Calculated properties

Within DFT-r2SCAN, FrFe$_{2}$S$_{3}$ (#63) is found to have an average spin moment per Fe atom including induced moments of 3.72 Bohr magnetons. Within DFT-r2SCAN, La$_{2}$Ni$_{9}$Zn (#65) is found to have a ρ × λ (worst axis) of 15.8 ×10⁻¹⁶ Ω m² and a spin polarization of the current of 15 %. C$_{28}$H$_{32}$N$_{6}$ (#2) was studied in r2SCAN+rVV10, where its elastic modulus c$_{44}$ equals 10.2 GPa, its elastic modulus c$_{55}$ equals 3.1 GPa, its elastic modulus c$_{66}$ equals 2.3 GPa, its elastic modulus c$_{14}$ equals 0.1 GPa, its elastic modulus c$_{15}$ equals 0.0 GPa and its elastic modulus c$_{16}$ equals -0.3 GPa. Within r2SCAN+rVV10, BaLaCuTeSe$_{2}$ (#62) is found to have a magnitude of the La quadrupole coupling constant of 20.3 MHz, a max. NQR freq. (La) of 3.96 MHz, a V$_{zz}$(Cu) of 2.64 ×10²¹ V/m², a copper electric field gradient (EFG) asymmetry parameter of 0.24, a magnitude of the Cu quadrupole coupling constant of 14.1 MHz and a max. NQR freq. (Cu) of 7.10 MHz. Within DFT-r2SCAN, IrAuZn (#129) is found to have a N(E$_{F}$) of 0.61 per eV per atom. CsV$_{3}$F$_{9}$ (#191) was studied in r2SCAN+U, where its unscreened Drude ħω_p equals 1.15 eV, its lowest principal unscreened plasma frequency equals 0.64 eV, its lowest volume plasmon energy E$_{p}$ equals 1.12 eV, its interband transition threshold equals 5.40 eV, its transparency window width above the plasmon energy equals 4.28 eV and its α$_{s}$ (opaque sample) equals 91 %. K$_{5}$HCl$_{4}$ (#166) was studied in r2SCAN + spin-orbit coupling, where its energy separation of the spin-split valence bands equals 0.00 meV, its valence-band spin-splitting coefficient α equals 0.00 eV Å, its SOC-induced conduction-band spin splitting equals 0.00 meV and its linear spin-splitting coefficient of the conduction band equals 0.00 eV Å. Within r2SCAN+rVV10, CaZrSb (I4/mmm) is found to have a 3d-projected local density of states at the Fermi level per eV per calcium atom of 0.41, a 4d-projected local density of states at the Fermi level per eV per zirconium atom of 1.40, a 5s-projected local density of states at the Fermi level per eV per antimony atom of 0.010 and a 5p-projected local density of states at the Fermi level per eV per antimony atom of 0.10. RhPtCuGa (#216) was studied in DFT-r2SCAN, where its unscreened Drude ħω_p equals 5.34 eV, its lowest volume plasmon energy E$_{p}$ equals 18.67 eV, its α$_{s}$ (opaque sample) equals 42 %, its visible light transmittance of a 10 nm film equals 24 % and its ⟨ε$_{2}$^inter⟩ (800–2500 nm) equals 23. K$_{2}$CrF$_{5}$ (#15) was studied in DFT-HSE06, where its largest magnitude of the magnetisation integrated over one Cr-centred atomic sphere equals 2.41 Bohr magnetons. Within DFT-r2SCAN, BaPtP$_{2}$ (#8) is found to have an E$_{f}$ of -1.01 eV/atom. Within DFT-r2SCAN, NdPtIn (P-62m) is found to have an E$_{f}$ of -1.09 eV/atom.